First-principles data

Chlorine on the carbon sublattice at the C core of a basal 30° Shockley partial in SiC (silicon carbide) (P6_3mc) (4H polytype, Burgers vector 1/3⟨1-100⟩, line along ⟨11-20⟩, glide plane (0001), core structure: glide set, with its core atoms paired along the line, one defect per 12.3 Å of line) was studied in r²SCAN, where its nearest-neighbor distance of Cl at the dislocation core, charge state +1 equals 2.14 angstrom, its Löwdin atomic charge of Cl at the dislocation core (defect charge state +1) equals 0.10 e, its distance from the dislocation core center to the most stable site, q = +1 equals 0.5 angstrom and its excess Voronoi volume, in the undecorated dislocation core, of the lowest-energy site for defect charge +1 equals -3.6 %.